DFT (PBEsol) run on Al diffusion along the Σ5 (210)[001] symmetric tilt grain boundary in fcc Rh (remark: the same calculation in r2SCAN missed its lab check) finished: vacancy-mediated migration barrier of substitutional Al on Rh sites along [001], as an Al–vacancy pair = 1.37 eV, vacancy-mediated migration barrier of substitutional Al on Rh sites along [1-20], as an Al–vacancy pair = 1.73 eV, Al interstitial(cy) migration barrier along [001] = 1.32 eV, Al interstitial(cy) migration barrier along [1-20] = 1.88 eV